Calculations on the (100) facet of L21 AlCrFe2 with r2SCAN yield a specific surface energy of 2.46 J m-2.

With PBEsol, we obtain for the (120) facet of triclinic Zr7N8 (P-1) a specific surface energy of 1.48 J m-2.

With r2SCAN+rVV10, we obtain for the (001) facet of tetragonal CuRbO (I4/mmm) a specific surface energy of 0.40 J m-2.

With r2SCAN, we obtain for the (10-10) surface of Hf2AlN MAX phase (P63/mmc) a specific surface energy of 1.74 J m-2.

With r2SCAN, we obtain for the (112) facet of tetragonal spinel Zn2GeO4 a specific surface energy of 1.36 J m-2.

With r2SCAN, we obtain for the (210) facet of orthorhombic NbNaO3 (Pmc2_1) a specific surface energy of 0.94 J m-2.

With r2SCAN, we obtain for the (111) facet of A15 AlMo3 a specific surface energy of 3.31 J m-2.

With r2SCAN, we obtain for the (11-20) facet of trigonal HfCdN2 (P3m1) a specific surface energy of 1.53 J m-2.

With r2SCAN, we obtain for the (010) facet of orthorhombic Ni5Ta2 (Ibam) (non-spin-polarized) a specific surface energy of 2.58 J m-2.

With r2SCAN, we obtain for the (10-1) surface of Bi3SbS6 (P21/m) a specific surface energy of 0.21 J m-2.

Calculations on the (0001) facet of rhombohedral SbSiTe3 (R-3) with r2SCAN yield a specific surface energy of 0.04 J m-2.

Calculations on the (0001) facet of trigonal Ru2BiO6 (P-31m) with r2SCAN yield a specific surface energy of 0.66 J m-2.

Calculations on the (20-21) facet of hexagonal InPtSc (P-62m) with r2SCAN yield a specific surface energy of 1.32 J m-2.

Calculations on the (12-2) facet of monoclinic Zn5Ni6Ti (P2/m) (non-spin-polarized) with r2SCAN yield a specific surface energy of 1.96 J m-2.

Calculations on the (210) facet of cubic GeTe (Fm-3m) with r2SCAN (remark: perhaps lowered by a distortion) yield a specific surface energy of 0.23 J m-2.

Calculations on the (111) facet of orthorhombic Zn2ZrGe2 (Cmcm) with r2SCAN yield a specific surface energy of 1.09 J m-2.

Calculations on the (01-11) facet of trigonal Ge3SiO8 (P3_221) with r2SCAN yield a specific surface energy of 1.59 J m-2.

With r2SCAN, we obtain for the (102) facet of tetragonal MoLa2O6 (I-42m) a specific surface energy of 0.66 J m-2.

Calculations on the (11-23) facet of rhombohedral NaKCl2 (R-3m) with r2SCAN yield a specific surface energy of 0.29 J m-2.

Calculations on the (321) facet of cubic Pd16S7 (I-43m) with RPBE yield a specific surface energy of 0.72 J m-2.

Calculations on the (10-11) facet of hexagonal AgHf2N (P6_3/mmc) with r2SCAN yield a specific surface energy of 1.81 J m-2.

Calculations on the (111) facet of orthorhombic W4LiNaO12 (Amm2) with r2SCAN (remark: perhaps lowered by a distortion) yield a specific surface energy of 1.01 J m-2.

With r2SCAN+rVV10, we obtain for the (112) facet of orthorhombic Sn4Sr3Sb (Cmc2_1) a specific surface energy of 0.62 J m-2.

With r2SCAN, we obtain for the (110) facet of wolframite-type NbScO4 a specific surface energy of 1.24 J m-2.

Calculations on the (001) surface of Ga5Pb (Cmmm) with r2SCAN yield a specific surface energy of 0.07 J m-2.

Calculations on the (21-30) facet of hexagonal CdMgHo (P-62m) with r2SCAN yield a specific surface energy of 1.10 J m-2.

Calculations on the (001) facet of tetragonal Zr3HfO8 (I-42m) with r2SCAN yield a specific surface energy of 1.42 J m-2.

With r2SCAN, we obtain for the (31-2) surface of Ti3Nb2C5 (C2/m) a specific surface energy of 1.61 J m-2.

Calculations on the (001) facet of monoclinic SnZnAg2SeS3 (Cm) with r2SCAN yield a specific surface energy of 0.36 J m-2.

Calculations on the (210) surface of A15 Nb3Si (Pm-3n) with r2SCAN yield a specific surface energy of 2.23 J m-2.

With r2SCAN, we obtain for the (105) facet of tetragonal CuGd2O4 (I4/mmm) (remark: may be polar) a specific surface energy of 1.12 J m-2.

With PBEsol, we obtain for the (110) facet of cubic Ti4As3 (I-43d) a specific surface energy of 1.72 J m-2.